With ωB97M-V/SMD//B3LYP-D4, we obtain for the intermediate in the aqueous oxidation of the Ge-Ge bond of GeH(OH)2-GeH3 (a cluster model of germanium) by ClO⁻ (3 further explicit waters, etchant at 1 mol/L, multistep oxidation; at this point: adduct) a Wiberg bond index of the Ge–Ge bond to the leaving group of 0.91, a net atomic charge of the germanium centre from intrinsic atomic orbitals of 1.02 e and a leaving Ge atom charge (IAO) of 0.23 e.
With ωB97X-D3(BJ), we obtain for the gas-phase oxidative addition MoBr4 + CH3OH → MoH(CH3O)Br4 a molar reaction entropy Δ_rS at T = 298 K and p = 1 bar of -155.0 J/(mol K) and a ZPE contribution to the enthalpy of reaction of -2.3 kJ mol⁻¹.